First-principles data

According to PET-OMat-S (machine-learned potential), hexagonal W$_2$Fe$_3$As (space group P6$_3$/mmc) has a minimum optical phonon frequency ω$_{min}$ at the Γ point (imaginary modes negative) of 72.84 cm-1. According to MACE-MPA-0 (machine-learned potential), tetragonal ordered HgS$_{0.5}$Se$_{0.5}$ (space group I4$_1$/amd) has a minimum optical phonon frequency ω$_{min}$ at the Γ point (imaginary modes negative) of 36.31 cm-1. According to SevenNet-l3i5 (machine-learned potential), AuCu5Sn2 (space group Pmm2) has a minimum optical phonon frequency ω$_{min}$ at the Γ point (imaginary modes negative) of 50.68 cm-1. At the DFT-HSE06 level, TaCu2 (space group I4/mmm) shows a minimum optical phonon frequency ω$_{min}$ at the Γ point (imaginary modes negative) of 136.7 cm-1. At the DFT-PBEsol level, monoclinic BaMgAg$_2$Au$_3$ (space group C2) shows a minimum optical phonon frequency ω$_{min}$ at the Γ point (imaginary modes negative) of 51.12 cm-1. At the DFT-PBEsol level, MgCdZn2O4 (space group R3m) shows a minimum optical phonon frequency ω$_{min}$ at the Γ point (imaginary modes negative) of 43.82 cm-1. At the DFT-PBEsol level, triclinic HgGa$_2$O$_2$Se$_2$ (space group P1) shows a minimum optical phonon frequency ω$_{min}$ at the Γ point (imaginary modes negative) of 52.79 cm-1. At the PET-OMat-S (machine-learned potential) level, trigonal Hf$_2$Mn$_4$Al$_3$ (space group P-3m1) shows a minimum optical phonon frequency ω$_{min}$ at the Γ point (imaginary modes negative) of 82.90 cm-1.